DFT results

GaAl2 (I4/mmm), at 5 GPa
functional: MS2
density of states within about 0.2 eV of the Fermi level: 0.370 states/eV per atom

tetragonal SrPbAl4Te8 (P422, tetragonal)
functional: GGA-PBE
volume: 33.5 Å³/atom

tetragonal CuAlGeSe4 (I-4, tetragonal), +2% (100) biaxial strain
functional: PET-MAD-S 1.6 (machine-learned potential)
energy relative to the unstrained cell: 3.767 meV/atom
mean in-plane stress, positive in tension: 1.256 GPa

AuCuSn8 (C222), -1% biaxial strain in the (001) plane
functional: SevenNet-l3i5 (machine-learned potential)
volume: 25.3 Å³/atom